formula	symmetry	system	theory	result
Y₂CI₂	R3̄m	neutral Y vacancy (V_Y), 35-atom cell	r²SCAN+D3(BJ)	net spin magnetization integrated over the cell 3 μ_B
SrTeO4	C2/c	-	N12	compression modulus 70 GPa